Calculated properties

formula	symmetry	method	result
4H-zinc sulfide	-	a thermal average over PBEsol's bands (fitted to HSE06's)	electrons' conductivity mass on HSE06's bands 0.211 mₑ
Hf2ZrC3	P-3m1	r²SCAN, Reuss's bound at 300 K	Reuss bulk modulus at 300 K by r2SCAN 233.5 GPa